Simulation summary

Q: What does r2SCAN give for Sc5Au4Al (P4/mmm)?
A: The shortest Sc–Au bond length is 2.87 Å and the shortest Sc–Al bond length is 2.95 Å.

Q: What does r2SCAN give for osmium-189 Mössbauer spectra of MnOsSb2O6 (P2_1/c, no. 14)?
A: The isomer shift δ at the Os site referred to the iridium-189 source is 1.11 mm/s.

Task: estimate the r2SCAN result for CoPd3Zn4 (P4/mmm, no. 123).
Answer: Co 3d PDOS per atom integrated over occupied states 7.9, DOS-weighted average of E − E_F over occupied Co 3d states -2.48 eV, Pd 4d PDOS per atom integrated over occupied states 9.6, DOS-weighted average of E − E_F over occupied Pd 4d states -3.38 eV, Zn 3d PDOS per atom integrated over occupied states 10 and DOS-weighted average of E − E_F over occupied Zn 3d states -7.54 eV

Task: estimate the r2SCAN result for Sr2Ag4Ga3Al (P-4m2, no. 115).
Answer: Sr-site V_zz 1.30 ×10²¹ V/m², asymmetry parameter of the electric field gradient at Sr 0.48, magnitude of the Sr quadrupole coupling constant 9.60 MHz, highest NQR transition frequency for Sr 1.57 MHz, Al-site V_zz -1.53 ×10²¹ V/m² and asymmetry parameter of the electric field gradient at Al 0.00

Task: estimate the r2SCAN result for Cu3Au-type Ni3Sn.
Answer: CIE L* 84, redness (a*) 0.00, yellowness (b*) 15 and metric chroma C*_ab 15

Task: estimate the r2SCAN result for Ca13Ir2 (P-1, no. 2).
Answer: ρλ figure of merit along the worst transport axis 35.9 ×10⁻¹⁶ Ω m²

Task: estimate the r2SCAN+rVV10 result for Na3Pr2TbTe6 (C2/m, no. 12).
Answer: average atomic basin volume of sodium from Bader analysis 10.2 Å^3, average atomic basin volume of praseodymium from Bader analysis 22.0 Å^3, average atomic basin volume of terbium from Bader analysis 18.5 Å^3 and average atomic basin volume of tellurium from Bader analysis 49.7 Å^3

Q: What does GW (G₀W₀@r2SCAN) give for Ca3Al2As4 (C2/c, no. 15)?
A: The computed energy band gap is 2.21 eV.

Task: estimate the r2SCAN result for AgAuZn2 (P4/mmm, no. 123).
Answer: average atomic basin volume of silver from Bader analysis 17.2 Å^3, average atomic basin volume of gold from Bader analysis 20.6 Å^3 and average atomic basin volume of zinc from Bader analysis 12.2 Å^3

Task: estimate the r2SCAN+rVV10 result for C16H10CuF6N2O2 (P-1).
Answer: energy above the convex hull 305 meV atom⁻¹, E_coh 5.10 eV atom⁻¹ and volumetric mass density 1.99 g/cc

Q: What does r2SCAN+rVV10 give for (NH4)4P2O7 (C2/c, no. 15)?
A: The average Bader charge of N is -1.25 e, the average Bader charge of H is 0.51 e, the average Bader charge of P is 3.86 e and the average Bader charge of O is -1.56 e.

Q: What does r2SCAN+U+rVV10 give for CoMn2O6 (C2/m, no. 12)?
A: The energy above the convex hull is 122 meV atom⁻¹ and the volumetric mass density is 4.75 g/cc.

Task: estimate the r2SCAN+U result for Ca2LaMoO6 (P2_1/c, no. 14).
Answer: mean Mo spin magnetic moment including the spin polarization it induces 1 μ_B

Q: What does HSE06 give for vanadium(IV) sulfate (V(SO4)2) (C2/m, no. 12)?
A: The computed energy band gap is 3.04 eV.

Q: What does r2SCAN give for CaCoN (P4_2/mmc, no. 131)?
A: The modulus of rigidity (G) is 59.4 GPa, the Young's modulus of elasticity is 151 GPa, the Poisson coefficient is 0.27, the volumetric mass density is 4.20 g/cc, the B is 104 GPa and the A_U is 1.4.

Task: estimate the r2SCAN result for NbFeRhIr (I-4m2, no. 119).
Answer: modulus of rigidity (G) 105 GPa, Young's modulus of elasticity 275 GPa, Poisson coefficient 0.31, volumetric mass density 12.7 g/cc, B 243 GPa and A_U 0.52